Task: estimate the r2SCAN + spin-orbit coupling result for positive charge carriers (holes) in tetragonal SrTiO3 (space group I4/mcm).
Answer: maximum PF/τ at room temperature 34 ×10¹⁰ W/(m K² s), maximum PF/τ at 600 K 69 ×10¹⁰ W/(m K² s) and maximum PF/τ at 900 K 90 ×10¹⁰ W/(m K² s)